Simulation summary

* MoVS4 (space group P-6m2), Fe_V center, 1 in 4: r²SCAN+D3(BJ) (remark: doubtful) unit-cell parameter a 3.154 Å, c lattice constant 12.14 Å, mean dopant-site bond length (CN = 6) 2.298 Å, ΔV/V (per-atom volumes) -1.141 %
* (100) ordered Si1.5Ge0.5C surface (space group I-4m2), 9.8 Å film: r2SCAN meta-GGA average DOS within approximately ±0.2 eV of the Fermi level 0.125 states/eV per atom
* ordered CdTe0.25Se0.75 (space group P-43m): optB88-vdW polycrystalline shear modulus in the Voigt-Reuss-Hill approximation 12.84 GPa, Young's modulus E in the Hill approximation 35.09 GPa, maximum zone-centre phonon frequency ω_max of the modelled cell 168.5 cm^-1, alloy formation enthalpy from the F-43m parent compounds CdTe and CdSe 9.529 meV per atom, isotropic Poisson ratio (VRH) 0.366, polycrystalline longitudinal sound velocity 3.370 km/s
* FePb2TaO6 (space group Fm-3m): RPBE magnetization M 0.5 μ_B/atom
* Al4P3As (space group R3m), (11-20) surface, 9.8 Å film: DFT (PBEsol) surface formation energy 0.9 J/m^2
* Mo2S3Se (space group Pm), sheet, 1 layer: r²SCAN+D3(BJ) enthalpy of formation -0.9 eV atom⁻¹
* TiRhCoAl (space group P4mm), neutral V_Al center, 32-atom cell: DFT (PBEsol) average DOS within approximately ±0.4 eV of the Fermi level 0.548 states/eV per atom
* ordered Si0.75Ge0.25O2 (space group C2), neutral V_Si center (site 1 of 2), 24-atom cell, from the pure elements: DFT (PBEsol) E_f 15.1 eV
* Al2InB3As6 (space group Cm): AM05 (remark: doubtful: it includes the strain energy of another functional's geometry) enthalpy of formation 0.1 eV atom⁻¹
* ordered MnSe0.5Te0.5 (space group P-6m2), Sb_Se center, 1 in 9: DFT (PBEsol) ΔE_sub 1.1 eV
* (010) ScCu2AlO4 surface (space group C2/m), 7.6 Å film: DFT (PBEsol) CBM depth below vacuum 2.4 eV
* zinc-blende CdSe (space group F-43m), neutral Cd vacancy, 32-atom cell: DFT (PBEsol) average outward displacement of the defect's nearest neighbors -0.234 Å, maximum host-atom displacement 0.234 Å
* La2MnGa6 (space group Fm-3m): DFT-LDA magnetization M 0.2 μ_B/atom
* (0001) C40 NbSi2 surface (space group P6_222), 8.8 Å film: DFT (PBE) work function φ 4.2 eV [experiment: NbSi2 (P6222): work function = 4.2 eV]
* ordered MgSi0.5Ge0.5N2 (space group Pc): HSE06 hybrid DFT computed band gap E_g 4.6 eV
* YSc4N5 (space group C2/m): DFT (PBE) mean atomic volume 12 Å3/atom
* (110) TiAgAl2 surface (space group P4/mmm), 4.1 Å film: r²SCAN+D3(BJ)-ATM average DOS within approximately ±0.2 eV of the Fermi level 0.676 states/eV per atom
* ordered Hf0.8Zr0.2N (space group Immm): PET-OMat-S (machine-learned potential) bulk modulus B_0 251 GPa
* ordered In0.25Ga0.5Al0.25P (space group Amm2): r2SCAN meta-GGA hole effective mass m_h* harmonically averaged over directions 0.271 m0
* Ta2AsP (space group Imm2), (010) surface, 8.5 Å film: DFT (PBEsol) mean nearest-neighbor separation 2.515 Å, film thickness t from the outermost nuclear positions 7.071 Å, shortest interatomic distance 2.446 Å
* RuCoNiGe6 (space group Imm2): r²SCAN+rVV10 computed band gap E_g 0.0 eV
* (110) AuLiGa surface (space group F-43m), 19.1 Å film: RPBE+D3 average DOS within approximately ±0.2 eV of the Fermi level 0.386 states/eV per atom
* (001) Li4NH surface (space group I4_1/a), 9.8 Å film: DFT (PBEsol) valence band maximum below the vacuum level 2.4 eV
* InTe, freestanding sheet: DFT (PBE) CBM depth below vacuum 4.1 eV